BaZr4(PO4)6(0001) surface (#148), Zr termination above 3 O; r2SCAN; γ_surf 0.9 J m⁻²